First-principles data

- pristine TiN(100), reaction [C6H6O3P]* + Ru(tmm)(CO)3 → [C6H6O3P]Ru(tmm)(CO)2* + CO (Ru(tmm)(CO)3 = tricarbonyl(trimethylenemethane)ruthenium) at a full inhibitor layer of phenylphosphonic acid (bound by PhPO3H2 → PC6H6O3* + ½ H2; 4.5 per nm²), 1.78 nm² supercell, gas pressure 10 Pa: transition-state theory on rev-vdW-DF2//r2SCAN+rVV10 (remark: not checked against measurements; from a constrained structure, not a true saddle; its electronic state is in doubt; with estimated vibrations) log10(k/s⁻¹) from the adsorbed state at 250 °C -44.1
- fluorine-functionalized amorphous HfO2 at a coverage of 6.7 F/nm², reaction MoO2Cl2 → MoO2Cl* + Cl* (with one of the surface's O pulled off it and onto the Mo in the product's settled form), 1.19 nm² supercell, gas pressure 10 Pa: transition-state theory on HSE06-D3(BJ)//r2SCAN+rVV10 (remark: r2SCAN+rVV10 missed its lab check on sticking probabilities; one patch of a glass that a learned potential made; the slab has a lower form) common logarithm of the rate coefficient for the reverse process (per second) at 250 °C 2.1
- amorphous SiO2 film surface with an areal OH density of 4.1/nm², reaction O-H* + Mo(MeCp)(CO)2(NO) → O-Mo(CO)2(NO)* + MeCpH (Mo(MeCp)(CO)2(NO) = dicarbonyl(methylcyclopentadienyl)(nitrosyl)molybdenum) at a full inhibitor layer of bis(dimethylamino)dimethylsilane (bound by SiMe2(NMe2)2 + H* → SiC4H12N* + C2H7N; 2.1 per nm²), supercell area of 1.45 nm²: optB88-vdW//r2SCAN+rVV10 (remark: not checked against measurements; from a constrained structure, not a true saddle; one patch of a glass that a learned potential made; the slab has a lower form) TS energy relative to separated reactants 0.81 eV, activation barrier from the adsorbed state 1.83 eV, transition-state energy difference between the inhibited and uninhibited surfaces (inhibited − uninhibited, each at its best site) 0.39 eV
- bare tungsten(110), SiH3(NSi2H6) adsorbed on a full inhibitor layer of butanethiol (bound by BuSH → C4H9S* + ½ H2; 6.1 per nm²), less one molecule per cell,, supercell area of 1.48 nm²: r2SCAN+rVV10 (remark: not checked against measurements; the reference layer relaxed to a lower form) ΔE_ads for the molecularly adsorbed state (negative = stable) -0.40 eV
- bare copper(111), reaction [C5H7O2]* + Ru(tmm)(CO)3 → [C5H7O2]Ru(tmm)(CO)2* + CO (Ru(tmm)(CO)3 = tricarbonyl(trimethylenemethane)ruthenium) at a full inhibitor layer of acetylacetone (enol) (bound by Hacac → C5H7O2* + ½ H2; 2.7 per nm²), 1.48 nm² supercell, gas pressure 10 Pa: transition-state theory on rev-vdW-DF2//r2SCAN+rVV10 (remark: not checked against measurements; from a constrained structure, not a true saddle; with estimated vibrations) log10(k/s⁻¹) from the adsorbed state at 250 °C -6.6